* CrBe3 in Pm-3m: DFT-r2SCAN ΔE_f -0.07 eV per atom
* CaPtOF2 in Pmm2: DFT-r2SCAN largest site-resolved magnetic moment 0.06 Bohr magnetons, volume magnetization μ_0M 0.01 T, absolute DOS spin polarization at E_F 10 %
* AlPO4 in I41: DFT-r2SCAN net magnetic moment μ 0.00 μB per atom
* FeAl2Ge in P2/m: DFT-r2SCAN ΔE_f -0.15 eV per atom
* Cu2NiO3 in P-1: r²SCAN+U volumetric mass density 6.35 g/cm³, E_compound − E_competing phases 49 meV per atom
* Co2FeRuS5 in I-4m2: r²SCAN+rVV10 ΔE_f -0.49 eV per atom
* InPaO4 in P21212: DFT-HSE06 theoretical energy gap 4.60 eV
* KLi3S2 in P-3m1: DFT-r2SCAN cell volume per atom 18.2 Å^3/atom
* VSbF8 in P-1: r²SCAN+rVV10 volumetric mass density 4.06 g/cm³, E_compound − E_competing phases 9 meV per atom, E_coh per atom 4.29 eV per atom
* 2H-aluminum phosphide, light: sun, lifetime: 1, gap: HSE06, bands: semilocal: a photovoltaic cell's simulation (drift-diffusion, with HSE06's gap and AMSET on r²SCAN's bands) solar-to-electric conversion efficiency 0.3 %, open-circuit voltage (V_OC) in sunlight 1.61 V, short-circuit photocurrent normalised to incident solar power 2 mA/W, fill factor under solar illumination 75 %
* Zn3Ni2Al3S8 in P-4: DFT-r2SCAN (remark: the magnetic order is undecided) largest site-resolved magnetic moment 0.49 Bohr magnetons, volume magnetization μ_0M 0.04 T, absolute DOS spin polarization at E_F 100 %, E(lowest non-FM order) − E(FM) 1 meV per magnetic atom
* MgTiTe in P3m1: r²SCAN+rVV10 volumetric mass density 4.02 g/cm³, E_compound − E_competing phases 121 meV per atom, E_coh per atom 3.64 eV per atom, electronic density of states at the Fermi level N(E_F) 0.16 per eV per atom
* Co3Pt in P-6m2: DFT-r2SCAN net magnetic moment μ 1.47 μB per atom
* colinowensite (Han purple): DFT-r2SCAN ΔE_f -2.69 eV per atom
* GaV4S8 in F-43m, (100) surface: DFT-PBEsol surface energy 0.44 J m⁻²
* RhPdZn2 in P4/mmm: DFT-r2SCAN ΔE_f -0.56 eV per atom
* MgBe8C3N2 in I-4m2: DFT-r2SCAN modulus of elasticity in shear 170 GPa, modulus of elasticity 393 GPa
* Fe2B7 in Pbam: DFT-r2SCAN stabilisation energy of spiral magnetic order with respect to the lowest-energy collinear order 0.0 meV per magnetic atom, angular deviation δθ from collinearity for the nearest twisted spin pair in the magnetic spiral 0.00 deg, spin rotation per unit length along the spiral propagation direction 0 ° per nm
* MnCrBO4 in Pnma: r²SCAN+U net magnetic moment μ 0.00 μB per atom
* Pa2ZnSi2 in P4/mbm: DFT-HSE06 theoretical energy gap 0.00 eV
* NaRh2NbO6 in P-31m: DFT-r2SCAN net magnetic moment μ 0.00 μB per atom
* MgZr2SnO6 in Pc: r²SCAN+rVV10 ΔE_f -3.11 eV per atom
* Ba2CaY2C3 in P21/m: DFT-r2SCAN (remark: the magnetic order is undecided) largest site-resolved magnetic moment 0.11 Bohr magnetons, volume magnetization μ_0M 0.00 T, absolute DOS spin polarization at E_F 0.00 %
* InTaS4 in P4122: r²SCAN+rVV10 volumetric mass density 4.93 g/cm³, E_compound − E_competing phases 138 meV per atom, E_coh per atom 4.69 eV per atom
* Cd4TlAs3 in R-3m, (0001) slab: DFT-r2SCAN VBM depth below vacuum 3.67 eV
* Cu3MgGe2O8 in P43212: r²SCAN+U cell volume per atom 10.3 Å^3/atom
* Mg4HfPd15 in P4/mmm: PBEsol+DMFT at 600 K with a fixed double counting magnetic-ion share of the DMFT DOS at the gap edge where that share is smaller (0 if gapless or if a wide band sets the gap) 0.00 %
* Be4SiN4 in P63mc: DFT-r2SCAN cell volume per atom 7.5 Å^3/atom
* Ti3V2N5 in P4/mmm, ISPIN = 1: DFT-r2SCAN cell volume per atom 9.1 Å^3/atom
* Zr2MoN3 in Cmcm: DFT-r2SCAN net magnetic moment μ 0.00 μB per atom
* Pd5Se2 in C2/c: PBEsol+DMFT at 600 K with a fixed double counting magnetic-ion share of the DMFT DOS at the gap edge where that share is smaller (0 if gapless or if a wide band sets the gap) 0.00 %
* LaTaCuSi in Cmmm: DFT-r2SCAN cell volume per atom 20.4 Å^3/atom